Computed values

compound; space group; method; lowest direct exciton binding energy [eV]; EX (lowest bright state) [eV]; refractive index at λ = 589 nm from the Bethe–Salpeter equation
rubidium hexafluorotantalate; Fm-3m, no. 225; HSE06+BSE; 4.926; 4.573; 1.391